Relaxed structures from a DFT study of these cases:
- bulk polar (Pca21) ZrO2; stress-free
- bulk fcc Au; stress-free
- a shorted capacitor of polar (Pca21) ZrO2 (001) between Au(111) electrodes; 8 cation planes thick, fcc Au strained to fit the film, abrupt single-domain model

They can include metastable forms, forms that only their symmetry keeps from distorting, and reference structures, such as a clean host or a free molecule. Many lattices were held, and may come from another functional. Learned potentials proposed many of the starting structures, and made any amorphous part.

A periodic stack of film and electrode (50 Au, 96 O and 48 Zr atoms), relaxed in r2SCAN+rVV10 with its third lattice vector free:
194
Lattice="5.2694 0 0 0 15.1772 0 -0.0956 -3.3466 32.6694" pbc="T T T"
O 1.28 11.766 0.733
O 3.921 1.33 0.77
O 3.046 6.381 0.819
O 0.409 6.694 0.809
O 1.519 3.832 1.134
O 4.142 4.052 1.12
O 1.538 9.026 1.068
O 4.193 9.266 1.119
O 4.213 13.841 1.063
O 1.578 14.446 1.065
Zr 2.955 0.146 2.44
Zr 0.053 2.91 2.419
Zr 2.676 5.196 2.43
Zr 0.046 7.893 2.415
Zr 2.699 10.176 2.38
Zr 0.321 12.932 2.424
O 1.918 1.791 2.98
O 4.555 11.3 2.985
O 4.608 1.177 3.24
O 1.98 11.907 3.215
O 4.374 6.261 3.261
O 1.737 6.833 3.254
O 3.787 3.809 3.648
O 3.756 8.912 3.643
O 1.157 9.283 3.619
O 1.121 4.175 3.665
O 3.943 13.931 3.67
O 1.306 14.324 3.668
Zr 2.453 2.798 4.948
Zr 5.09 10.284 4.931
Zr 5.144 0.109 4.988
Zr 5.053 5.23 4.97
Zr 2.424 7.857 4.957
Zr 2.509 12.966 4.98
O 3.327 1.105 5.642
O 3.349 11.252 5.649
O 0.696 11.97 5.637
O 0.711 1.829 5.652
O 3.294 6.196 5.723
O 0.664 6.89 5.719
O 4.028 3.805 6.197
O 1.408 4.192 6.204
O 4.046 8.889 6.193
O 1.397 9.276 6.183
O 4.054 13.932 6.231
O 1.421 14.32 6.231
Zr 2.803 0.138 7.515
Zr 0.159 2.841 7.492
Zr 2.774 5.185 7.518
Zr 0.139 7.895 7.51
Zr 2.795 10.237 7.484
Zr 0.169 12.939 7.512
O 4.59 1.105 8.159
O 1.945 1.855 8.17
O 4.562 6.171 8.192
O 1.925 6.91 8.194
O 4.577 11.225 8.174
O 1.952 11.967 8.163
O 1.231 -0.851 8.767
O 3.857 3.8 8.756
O 1.214 4.208 8.761
O 3.847 8.871 8.758
O 1.221 9.278 8.751
O 3.867 13.925 8.766
Zr 5.097 0.128 10.037
Zr 2.455 2.835 10.04
Zr 5.083 5.189 10.042
Zr 2.448 7.887 10.039
Zr 5.09 10.241 10.035
Zr 2.463 12.952 10.035
O 3.291 1.082 10.664
O 0.656 1.871 10.669
O 3.281 6.142 10.672
O 0.648 6.938 10.678
O 3.298 11.213 10.686
O 0.663 11.985 10.679
O 1.388 -0.844 11.31
O 4.012 3.793 11.3
O 1.38 4.223 11.302
O 4.018 8.858 11.309
O 1.377 9.284 11.303
O 4.02 13.916 11.306
Zr 2.809 0.143 12.559
Zr 0.167 2.827 12.557
Zr 2.801 5.199 12.564
Zr 0.171 7.876 12.569
Zr 2.799 10.246 12.553
Zr 0.168 12.944 12.554
O 4.641 1.031 13.119
O 2.009 1.931 13.104
O 4.647 6.081 13.093
O 2.009 6.996 13.109
O 4.624 11.167 13.152
O 1.989 12.027 13.159
O 3.902 3.771 13.842
O 1.257 4.244 13.844
O 3.896 -1.283 13.858
O 1.247 -0.82 13.86
O 3.878 8.841 13.863
O 1.27 9.308 13.857
Zr 2.437 2.85 15.044
Zr 5.069 10.211 15.047
Zr 5.063 0.127 15.078
Zr 5.067 5.194 15.054
Zr 2.426 7.879 15.086
Zr 2.43 12.985 15.059
O 3.147 0.954 15.416
O 0.53 2.008 15.402
O 3.142 5.98 15.355
O 0.487 7.107 15.368
O 3.204 11.138 15.525
O 0.558 12.066 15.522
O 3.925 -1.333 16.431
O 1.302 -0.796 16.435
O 3.926 3.734 16.403
O 1.298 4.281 16.403
O 3.943 8.835 16.441
O 1.283 9.375 16.434
Zr 2.807 0.265 17.421
Zr 0.176 2.7 17.398
Zr 2.812 5.308 17.396
O 2.099 7.147 17.446
Zr 0.184 7.782 17.421
Zr 2.791 10.403 17.442
Zr 0.151 12.804 17.444
O 4.705 5.967 17.528
O 4.729 0.872 17.559
O 2.065 2.069 17.637
O 4.689 11.001 17.833
O 2.065 12.22 17.781
Au 5.115 4.252 19.82
Au 2.492 3.874 19.922
Au 1.849 9.307 20.036
Au 4.675 -1.205 20.063
Au 4.457 8.159 20.141
Au 2.041 -0.174 20.175
Au 4.226 1.625 20.188
Au 1.523 6.492 20.181
Au 4.287 11.011 20.312
Au 1.667 12.205 20.257
Au 1.134 1.746 22.187
Au 3.626 6.3 22.155
Au 0.996 4.702 22.339
Au 3.708 3.271 22.408
Au 0.921 -1.204 22.549
Au 3.674 0.271 22.538
Au 0.844 7.933 22.451
Au 3.453 9.435 22.485
Au 0.866 10.924 22.509
Au 3.518 12.57 22.468
Au 2.72 4.788 24.521
Au -0.028 6.234 24.496
Au 2.654 7.799 24.549
Au 0.158 3.201 24.604
Au 2.721 1.837 24.711
Au 0.048 9.455 24.653
Au 2.729 11.049 24.678
Au 2.691 -1.147 24.777
Au 0.088 0.327 24.778
Au 0.04 12.508 24.752
Au 1.733 6.292 26.682
Au 4.465 7.841 26.717
Au 4.399 4.816 26.771
Au 1.897 9.442 26.754
Au 1.758 3.371 26.94
Au 4.498 10.945 26.924
Au 1.856 -2.708 26.98
Au 4.456 -1.245 27.021
Au 1.8 0.343 27.002
Au 4.447 1.873 27.016
Au 0.746 5.25 29.029
Au 3.413 6.529 28.983
Au 0.961 8.055 28.97
Au 3.621 9.301 29.025
Au 3.491 3.616 29.052
Au 1.029 10.893 29.1
Au 3.623 0.163 29.15
Au 1.02 1.717 29.182
Au 3.642 -2.786 29.266
Au 0.965 -1.319 29.288
O 0.844 2.572 31.157
O 3.48 3.708 31.163
O 0.776 5.708 31.21
O 3.442 0.595 31.272
O 1.01 10.394 31.259
O 3.633 11.247 31.254
O 1.078 -1.714 31.945
O 3.736 8.147 32.014
Zr 4.411 2.197 32.228
Zr 1.76 4.126 32.197
Zr 2.625 9.8 32.346
Zr -0.016 11.801 32.344
Zr 2.619 -0.593 32.625
Zr 0.005 6.968 32.567
